First-principles data

| Crystal | Method | Remark | Thermodynamic threshold (T = 0 K) [eV] |
|---|---|---|---|
| process MoHCl₄(g) + e⁻ → MoCl₄(g) + H⁺(g) + 2e⁻ | r²SCAN-D4//ωB97X-D3(BJ) | not checked against measurements | 14.97 |